Calculated properties

[LDA] matlockite-type SrFCl [P4/nmm], +1.5% uniaxial strain along [100]: hole mass (harmonic mean over directions) = 1.442 m_e
[PBE+rVV10L] Zr3HfO8 [P4/mmm], at 4.5 GPa (remark: doubtful): hole mass (harmonic mean over directions) = 0.710 m_e
[PBE] GeSi3O8 [C2/m], +1% biaxial strain in the (100) plane: hole mass (harmonic mean over directions) = 1.277 m_e
[r2SCAN] GeSb2S2Te2, 2D sheet, +0.8% in-plane biaxial strain: hole mass (harmonic mean over directions) = 1.633 m_e
[r2SCAN+rVV10] ordered PbS0.5Se0.25Te0.25 [Pm] (remark: doubtful): hole mass (harmonic mean over directions) = 0.293 m_e
[PBEsol] Bi2FeAlO6 [R3], ε_biax = +3% in the (0001) plane (remark: not the ground state; doubtful: two programs disagree under PBEsol): hole mass (harmonic mean over directions) = 4.413 m_e, energy relative to the unstrained cell = 20.91 meV/atom
[PBE] ordered CdS0.5Se0.5 [Cm], ε_biax = -0.5% in the (100) plane: hole mass (harmonic mean over directions) = 0.245 m_e, energy relative to the unstrained cell = 0.339 meV/atom, mean in-plane stress, positive in tension = -0.321 GPa
[LDA] Pb3SnO4 [Pm], ε_biax = +1% in the (001) plane (remark: doubtful): hole mass (harmonic mean over directions) = 0.994 m_e
[r2SCAN] Al2NbSbO8 [Cm] (remark: doubtful): hole mass (harmonic mean over directions) = 3.723 m_e
[revTPSS] Ba3Ti2ZrO9 [Cmmm], ε_biax = -1.6% in the (001) plane (remark: doubtful): hole mass (harmonic mean over directions) = 1.236 m_e
[LDA] ordered WS1.25Te0.75 [Pm], under 4 GPa pressure: hole mass (harmonic mean over directions) = 1.135 m_e
[PBEsol] ordered CsGe0.5Sn0.5BrCl2 [I4/mmm] (remark: doubtful: the gap is so narrow that the bands may be inverted): hole mass (harmonic mean over directions) = 0.040 m_e
[TPSS] CdPbSTe [R3m], lattice parameters set to CdHgSTe values: hole mass (harmonic mean over directions) = 0.726 m_e
[LDA+SOC] ordered GaP0.5As0.5 [Pmn21], +2% biaxial strain parallel to (001), zero out-of-plane strain: hole mass (harmonic mean over directions) = 0.091 m_e
[PBEsol] ordered Si0.5Sn0.5 [R3m] (remark: doubtful: the gap is so narrow that the bands may be inverted): hole mass (harmonic mean over directions) = 0.096 m_e
[PBE] Sn2SeTe, sheet (remark: doubtful: the k-points may have missed a band edge, or a crossing of bands): hole mass (harmonic mean over directions) = 0.085 m_e
[PBE] ordered W0.75Mo0.25Se1.75Te0.25 [Cm], under +3.38% shear between [001] and [010]: hole mass (harmonic mean over directions) = 0.953 m_e
[PBE+D3] Cd4SnGeSi2N8 [P1]: hole mass (harmonic mean over directions) = 1.260 m_e
[optB88-vdW] SnO [Cmce]: hole mass (harmonic mean over directions) = 0.994 m_e
[LDA] ordered GaTe0.25Se0.5S0.25 [Cm], +2.4% biaxial strain parallel to (001), zero out-of-plane strain (remark: doubtful: the gap is so narrow that the bands may be inverted): hole mass (harmonic mean over directions) = 0.280 m_e
[PBEsol] Cs3AgO [P63/mmc], -3% biaxial strain in the (10-10) plane, other dimensions held (remark: doubtful): hole mass (harmonic mean over directions) = 1.042 m_e
[PBE] ordered KNaSi0.25Ge0.75As2 [C2], ε_biax = -2.4% in the (001) plane (remark: doubtful): hole mass (harmonic mean over directions) = 1.202 m_e
[rSCAN] KMgSb [P4/nmm], ε_biax = -3% in the (001) plane (remark: doubtful): hole mass (harmonic mean over directions) = 0.519 m_e
[PBEsol] ordered Mg0.4Zn0.6S0.8Se0.2 [R3m]: hole mass (harmonic mean over directions) = 0.613 m_e
[r2SCAN+rVV10] ScPbPBr2 [P-6m2], lattice parameters set to ScPbPI2 values: hole mass (harmonic mean over directions) = 1.352 m_e
[rev-vdW-DF2] Sn2O3H2 [R-3] (remark: doubtful: the cells may differ in a second way, such as a distortion that only some of them made, so their differences needn't come from the stated change): hole mass (harmonic mean over directions) = 1.534 m_e
[r2SCAN+D3(BJ)] AlBNAs [P-6m2]: hole mass (harmonic mean over directions) = 0.192 m_e
[PBEsol] BeCdSi2P4 [I-4]: hole mass (harmonic mean over directions) = 0.300 m_e
[r2SCAN] ordered Hf0.25Zr0.5Ti0.25O2 [I-42m], uniaxial strain ∥ [100]: +3%, transverse dimensions constant (remark: doubtful): hole mass (harmonic mean over directions) = 1.763 m_e
[PBEsol] In3AlO6 [R3] (remark: doubtful): hole mass (harmonic mean over directions) = 2.501 m_e
[rev-vdW-DF2] ScGe2SbTe5 [P3m1], ε_biax = -0.5% in the (10-10) plane: hole mass (harmonic mean over directions) = 0.111 m_e, energy relative to the unstrained cell = 0.396 meV/atom, mean in-plane stress, positive in tension = -0.414 GPa
[PBE] Ga4ScAlN6 [Cm], uniaxial [001] strain of -2.4%: hole mass (harmonic mean over directions) = 0.671 m_e, energy relative to the unstrained cell = 4.518 meV/atom, uniaxial stress, positive in tension = -4.942 GPa